Simulation summary

- MgSnZn2Te4 (magnesium tin zinc telluride) (space group C2/m, No. 12): GGA-PBEsol E_f -0.35 eV per atom
- intermetallic TiNbCo6 (space group P4/mmm, No. 123): r2SCAN+rVV10 (remark: doubtful) E_f -0.07 eV per atom
- Ga3AsSb2 (space group Imm2, No. 44): r²SCAN E_f -0.29 eV per atom
- Cs2AcLaSeS3 (space group Pm, No. 6): r²SCAN E_f -2.17 eV per atom
- CsScCdBr6 (cesium scandium cadmium bromide) (space group P312, No. 149): MACE-MPA-0 (machine-learned potential) E_f -1.65 eV per atom
- Na4HgP2 (sodium mercury phosphide) (space group R-3m, No. 166): GAM E_f -0.13 eV per atom
- CaTlSbBr3Cl3 (space group P1, No. 1): r²SCAN E_f -1.52 eV per atom
- intermetallic Ti2NiAg (space group Fm-3m, No. 225): LDA E_f -0.03 eV per atom
- Cd3Zn3S5Se (space group P3m1): r²SCAN E_f -0.86 eV per atom
- intermetallic ScAuPb (space group F-43m, No. 216): TM E_f -0.47 eV per atom
- intermetallic Al3Ni2 (space group Immm, No. 71): GGA-PBEsol E_f -0.37 eV per atom [expt.: Al3Ni2 (P-3m1): formation enthalpy = -67.5 kcal/mol (298 K)]
- Sc2InAlN4 (space group R3m): AM05 (remark: doubtful: it includes the strain energy of another functional's geometry) E_f -1.15 eV per atom
- intermetallic Ni4In5Sn3 (space group P-43m, No. 215): SCAN E_f -0.22 eV per atom
- AgAcPH (space group P4/nmm, No. 129): SevenNet-0 (machine-learned potential) E_f -0.72 eV per atom
- intermetallic Ta2Al (space group Fmmm, No. 69): RPA@r2SCAN E_f -0.15 eV per atom [expt.: Ta2Al (P42/mnm): formation enthalpy = -34.2 kJ/mol, or -0.118 eV/atom (298 K, Knudsen effusion mass spectrometry)]
- Be4Se3S (space group Amm2, No. 38): PET-OMAD-S (machine-learned potential) E_f -0.82 eV per atom
- AuRhS2 (gold rhodium sulfide) (space group R-3m, No. 166): RPA@r2SCAN E_f -0.47 eV per atom
- VNb2TaC4 (vanadium niobium tantalum carbide) (space group Pmmm, No. 47): GGA-PBEsol E_f -0.58 eV per atom
- intermetallic Mn2Au3Cu (space group P4/mmm, No. 123): BEEF-vdW E_f -0.07 eV per atom
- intermetallic Hf4WCr (space group P4/mmm, No. 123): BLYP (remark: doubtful: it includes the strain energy of another functional's geometry) E_f 0.12 eV per atom
- intermetallic TiPtAg (space group P4/nmm, No. 129): GGA-PBEsol E_f -0.54 eV per atom
- MgHf3N4 (space group Pm-3m): MACE-MPA-0 (machine-learned potential) E_f -1.70 eV per atom
- WHfS2Se2 (space group R3m): SCAN+rVV10 E_f -0.99 eV per atom
- Na3LiCl2I2 (space group C2, No. 5): GGA-PBEsol E_f -1.56 eV per atom